Calculated properties

Compound, Symmetry, System, Theory, Remark, Result
TaWAu, -, "thin film exposing the (100) face, film thickness ~8 Å", HSE, -, electron work function 4.19 eV
brownmillerite-type Sr2In2O5, -, "mercury at the indium position (HgIn) (6-fold site), 1 in every 8 substituted", GGA-PBEsol, "doubtful: the moment doesn't fit the electron count, so bands are partly filled on this k-mesh", net spin magnetic moment per cell 0.667 μB; largest atomic spin magnetic moment 0.150 μB
CuWO4 (001) surface, P21/c, t_film = 10.5 Å, GGA-PBEsol, not the ground state, electron affinity (EA) 6.32 eV
NbCu2 (100) surface, I4/mmm, t_film = 6.8 Å, r2SCAN+SOC, -, DOS within ~0.2 eV of EF 0.791 states/eV per atom
FeF2, -, "thin film exposing the (001) face, thickness ≈ 10 Å, Br substituted for the outermost F", r²SCAN, -, ionization energy 5.11 eV
CaGaAl2, -, "thin film exposing the (001) face, film thickness ~11 Å, plane indexed on the ordered lattice, Mg replacing the outermost Al atoms", DFT-LDA, doubtful, DOS within ~0.2 eV of EF 0.359 states/eV per atom
W2TiMoSe8, Cm, "tantalum at the tungsten position (TaW) (site 2 of 2), 1 in every 4 substituted", MS1, doubtful: it includes the strain energy of another functional's geometry, ΔE_sub -0.75 eV
Ni3Fe (110) surface, P4/mmm, t_film = 3.5 Å, HSE, doubtful, electron work function 4.37 eV